Simulation summary

| Compound | System | Theory | Remark | Result |
|---|---|---|---|---|
| perovskite cell of 8 BaZrO3 units with co-substitution of 1 Ba by Na and 1 O by F | energetically lowest arrangement found, zero-stress geometry, Amm2, pseudocubic a ≤ b ≤ c (a shortest, c longest) | PBEsol on r2SCAN+rVV10 geometries | not checked against measurements | mean Born effective charge Z*aa of Ba 2.69 e; avg. Ba Born effective charge (BEC, bb component) 2.69 e; average dynamical effective charge of barium in the c direction 2.77 e; mean Born effective charge Z*aa of Na 1.24 e; avg. Na Born effective charge (BEC, bb component) 1.24 e; average dynamical effective charge of sodium in the c direction 1.21 e |
| perovskite-type BaZrO3 in which cadmium replaces 1 of the barium atoms in 8 formula units | zero-stress geometry, space group Pm, pseudocubic axes labelled so that a ≤ b ≤ c | PBEsol on r2SCAN+rVV10 geometries | not checked against measurements | mean Born effective charge Z*aa of Ba 2.70 e; avg. Ba Born effective charge (BEC, bb component) 2.75 e; average dynamical effective charge of barium in the c direction 2.73 e; mean Born effective charge Z*aa of Cd 2.61 e; avg. Cd Born effective charge (BEC, bb component) 2.67 e; average dynamical effective charge of cadmium in the c direction 2.26 e |
| perovskite cell of 8 BaTiO3 units with co-substitution of 1 Ba by Sr and 1 Ti by Zr | unstressed R3m structure, one quasi-random configuration, a ≤ b ≤ c in pseudocubic notation | PBEsol on r2SCAN+rVV10 geometries | not checked against measurements | mean Born effective charge Z*aa of Ba 2.79 e; avg. Ba Born effective charge (BEC, bb component) 2.79 e; average dynamical effective charge of barium in the c direction 2.79 e; mean Born effective charge Z*aa of Sr 2.59 e; avg. Sr Born effective charge (BEC, bb component) 2.59 e; average dynamical effective charge of strontium in the c direction 2.59 e |
| perovskite BaZrO3:(La,K) with 1 La and 1 K on the Ba sublattice, 8 formula units | minimum-energy configuration among those sampled, fully optimized, P-4m2 symmetry, a ≤ b ≤ c in pseudocubic notation | PBEsol on r2SCAN+rVV10 geometries | not checked against measurements | mean Born effective charge Z*aa of Ba 2.67 e; avg. Ba Born effective charge (BEC, bb component) 2.67 e; average dynamical effective charge of barium in the c direction 2.82 e; mean Born effective charge Z*aa of K 1.22 e; avg. K Born effective charge (BEC, bb component) 1.22 e; average dynamical effective charge of potassium in the c direction 1.28 e |
| perovskite (BaTiO3)_8 cell with Bi occupying 1 and Li occupying 1 of the Ba positions | minimum-energy configuration among those sampled, fully optimized, P4mm symmetry, a ≤ b ≤ c in pseudocubic notation | PBEsol on r2SCAN+rVV10 geometries | not checked against measurements | mean Born effective charge Z*aa of Ba 2.77 e; avg. Ba Born effective charge (BEC, bb component) 2.77 e; average dynamical effective charge of barium in the c direction 2.84 e; mean Born effective charge Z*aa of Li 1.07 e; avg. Li Born effective charge (BEC, bb component) 1.07 e; average dynamical effective charge of lithium in the c direction 1.10 e |
| perovskite BaZrO3 with 1 Mg for Zr and 1 O vacancy in 8 formula units | lowest arrangement found, stress-free, space group P4mm, pseudocubic axes a ≤ b ≤ c | PBEsol on r2SCAN+rVV10 geometries | not checked against measurements; its symmetry isn't settled | mean Born effective charge Z*aa of Ba 2.67 e; avg. Ba Born effective charge (BEC, bb component) 2.67 e; average dynamical effective charge of barium in the c direction 2.83 e; mean Born effective charge Z*aa of Zr 5.83 e; avg. Zr Born effective charge (BEC, bb component) 5.83 e; average dynamical effective charge of zirconium in the c direction 5.63 e |